CaRhGe2 in Immm by r²SCAN -> hyperbolic bandwidth 0.00 eV, average interband ε₂ between 800 and 2500 nm 36
Zn2Cu8Mg in Immm, #71 by r²SCAN -> hyperbolic bandwidth 0.00 eV, average interband ε₂ between 800 and 2500 nm 40
In6Rh4La in I-42m, #121 by r²SCAN -> hyperbolic bandwidth 0.00 eV, average interband ε₂ between 800 and 2500 nm 43
Ta4Nb5W in P4/mmm by r²SCAN -> hyperbolic bandwidth 0.00 eV, average interband ε₂ between 800 and 2500 nm 12
Mo2Rh9Cu in P4/mmm by r²SCAN -> hyperbolic bandwidth 0.00 eV, average interband ε₂ between 800 and 2500 nm 83
Rh3Zr5 in P6_3/mcm, #193 by r²SCAN -> hyperbolic bandwidth 0.00 eV, average interband ε₂ between 800 and 2500 nm 48
Ag2Zn4Al5 in Pbam by r²SCAN -> hyperbolic bandwidth 0.00 eV, average interband ε₂ between 800 and 2500 nm 97
Ir2CsSb2 in I4/mmm, #139 by r²SCAN+rVV10 -> hyperbolic bandwidth 0.08 eV, average interband ε₂ between 800 and 2500 nm 4.4